grattarolaite (Fe3O3(PO4)) by r²SCAN+U -> EFG tensor eigenvalue V_zz for Fe -6.41 ×10²¹ V/m², η of the EFG at Fe 0.02, EFG tensor eigenvalue V_zz for P 2.15 ×10²¹ V/m², η of the EFG at P 0.00
CaLa2PdPt2Sn3 in Amm2, orthorhombic by r²SCAN -> EFG tensor eigenvalue V_zz for Ca 0.76 ×10²¹ V/m², η of the EFG at Ca 0.35, Ca quadrupolar coupling magnitude 0.753 MHz, position of the highest-frequency peak in the calcium NQR spectrum 0.159 MHz, EFG tensor eigenvalue V_zz for La -7.79 ×10²¹ V/m², η of the EFG at La 0.36
Pd7Ag5 in Pmm2 by r²SCAN -> Ag–Ag nearest-neighbor distance 2.76 angstrom, Pd–Pd nearest-neighbor distance 2.77 angstrom, first-neighbor distance r(Pd–Ag) 2.80 angstrom
Pu2Te4O11Cl2 in P-1, triclinic by HSE -> theoretical E_g (direct) 2.96 eV
FeCo3P4 in Pm by r²SCAN -> plasma energy ħω_p 3.01 eV, √⟨v_F²⟩ 3.39 ×10⁵ m/s, bulk resistivity × electron mean free path 22.4 ×10⁻¹⁶ Ω m², minimum plasma frequency 2.48 eV, ω_p,max 3.73 eV, resistivity × MFP along the best axis 15.3 ×10⁻¹⁶ Ω m²
Gd3Ru4Si12 in Cmce, orthorhombic by r²SCAN -> mean net atomic charge of Gd from Bader analysis 1.59 e, mean net atomic charge of Ru from Bader analysis -1.06 e, mean net atomic charge of Si from Bader analysis -0.04 e
Cs2CrBr2Cl2 in Cmce, orthorhombic by r²SCAN+U+rVV10 -> Cl 3p PDOS per atom integrated over occupied states 5.6, Cl 3p-band center vs. VBM (occupied states) -3.38 eV
IrPSe in Pca2_1, orthorhombic by r²SCAN shifted to the HSE06 gap -> long-wavelength limit of the optical refractive index n_∞ 3.59, ε_inf 12.9, RI at 589 nm 3.99, long-wavelength refractive-index anisotropy 0.073, birefringence at a wavelength of 589 nm 0.136, optical absorption edge at 1 μm⁻¹ (direct transitions only) 2.85 eV
Cs2K2HgSb2 in R-3m, rhombohedral by r²SCAN+rVV10 shifted to the HSE06 gap -> theoretical absorption onset energy minus bandgap 0.52 eV, optical absorption edge at 10 μm⁻¹ (direct transitions only) 2.19 eV, direct contribution to the absorption coefficient at 589 nm 2.0 per μm, photovoltaic efficiency limit of a 0.5 μm film from direct optical transitions 18.1 %
La2CuTi3O10 in I-4m2, tetragonal by r²SCAN shifted to the HSE06 gap -> optical absorption edge at 1 μm⁻¹ (direct transitions only) 3.61 eV, theoretical absorption onset energy minus bandgap 0.07 eV, optical absorption edge at 10 μm⁻¹ (direct transitions only) 3.65 eV, direct contribution to the absorption coefficient at 589 nm 0.00 per μm, photovoltaic efficiency limit of a 0.5 μm film from direct optical transitions 0.8 %
YRh4GaSn2 in R-3m, rhombohedral by r²SCAN -> C11 246 GPa, C12 140 GPa, C13 102 GPa, C33 124 GPa, C44 24.9 GPa, C14 -8.3 GPa
SrCa2LaAg4 in R-3m, rhombohedral by r²SCAN -> EFG tensor eigenvalue V_zz for Sr -0.17 ×10²¹ V/m², η of the EFG at Sr 0.00, Sr quadrupolar coupling magnitude 1.28 MHz, position of the highest-frequency peak in the strontium NQR spectrum 0.213 MHz, EFG tensor eigenvalue V_zz for Ca 0.03 ×10²¹ V/m², EFG tensor eigenvalue V_zz for La 1.31 ×10²¹ V/m²